Within r2SCAN meta-GGA, LaB<sub>2</sub>C in No. 55 is found to have a number of electrons in occupied 5d states per La atom of 1.9, an occupied La 5d band center relative to the Fermi level of -3.37 eV, a number of electrons in occupied 4f states per La atom of 0.2, an occupied La 4f band center relative to the Fermi level of -2.16 eV, a number of electrons in occupied 2p states per B atom of 2.3 and an occupied B 2p band center relative to the Fermi level of -4.53 eV. Pt4Cu3Ga in I4/mmm was studied in r2SCAN meta-GGA, where its number of electrons in occupied 5d states per Pt atom equals 9.1, its occupied Pt 5d band center relative to the Fermi level equals -3.23 eV, its number of electrons in occupied 3d states per Cu atom equals 9.7, its occupied Cu 3d band center relative to the Fermi level equals -2.41 eV, its number of electrons in occupied 4s states per Ga atom equals 1.2 and its occupied Ga 4s band center relative to the Fermi level equals -7.50 eV.